[RPBE + harmonic transition-state theory on rescaled rev-vdW-DF2 geometries and vibrations] near-surface outward diffusion of atomic H in the Si-terminated ZrSi₂(021) slab, axes c < a < b, the most weakly bound atom of an adsorbed layer of 9.8 H atoms/nm² (6 per cell), with the others left on the surface, from its most stable site up to 2.58 Å deep to that on the surface, no tunneling (remark: not checked against measurements): decadic logarithm of the 200 °C rate coefficient in s⁻¹ = 11.1, decadic logarithm of the 300 °C rate coefficient in s⁻¹ = 11.5, decadic logarithm of the 400 °C rate coefficient in s⁻¹ = 11.7
[transition-state theory on r2SCAN+rVV10] fluorosilicate glass (SiOF) with 7% F (modelled as Si36F8O68), reaction Si-O + H2S → Si-SH + H-O of one molecule with one Si-O bond, at one 1.62 Å bond picked for a low transition state, with the attacked Si bonded to 1 F and 3 O, and the leaving O to 2 Si at an angle of 122° to the bond (remark: not checked against measurements; the glass is a bond-switching model; may be several orders of magnitude too high; no tunnelling or back reaction): log10 of the first-order rate constant in s⁻¹ at 25 °C for a molecule adjacent to the bond = -10.0, log10 of the rate in s⁻¹, normalized per bond, at the equilibrium gas loading for 1 bar and 25 °C = -17.7
[RPBE + harmonic transition-state theory on rescaled rev-vdW-DF2 geometries and vibrations] migration of the O atom deeper into Pt at its (111) surface, initial state: most stable subsurface site down to 2.15 Å, final state: most stable site 2.15–4.3 Å deep, moving atom: the most weakly adsorbed of 5 O per cell (10.6 nm⁻²), others remain adsorbed (remark: not checked against measurements; the layer reconstructs the surface, and other reconstructions may be lower; the saddle leads to a state with a displaced host atom): decadic logarithm of the 200 °C rate coefficient in s⁻¹ = 2.8, decadic logarithm of the 300 °C rate coefficient in s⁻¹ = 4.6, decadic logarithm of the 400 °C rate coefficient in s⁻¹ = 5.9
[transition-state theory on r2SCAN+rVV10] OH-containing amorphous SiO₂ (OH/Si molar ratio 1/6, cell composition Si₃₆O₇₅H₆), reaction Si-OH + HBr → Si-Br + H2O of one molecule with one Si-OH bond, at a 1.61 Å scissile bond chosen as representative, where the attacked silicon has 4 O ligands and the leaving oxygen binds 1 H and 1 Si at 120° to the bond (remark: not checked against measurements; the glass is a bond-switching model; may be several orders of magnitude too high; rough, as the saddle's unstable mode wasn't resolved; leaves out any barrier to the bond's final parting; no tunnelling or back reaction): log10 of the first-order rate constant in s⁻¹ at 25 °C for a molecule adjacent to the bond = 9.9, log10 of the rate in s⁻¹, normalized per bond, at the equilibrium gas loading for 1 bar and 25 °C = -12.1